First-principles data

With r2SCAN meta-GGA, we obtain for W-site vanadium in trigonal RbInW2O8 (space group No. 164) (1 in 6) a cell spin magnetic moment of 1 μ_B and a maximum local spin moment of 0.474 μ_B. Calculations on Hf_Ta (site 2 of 2) in hexagonal CaTa4O11 (space group No. 182) (1 in 8) with r2SCAN meta-GGA yield a cell spin magnetic moment of 1 μ_B and a maximum local spin moment of 0.408 μ_B.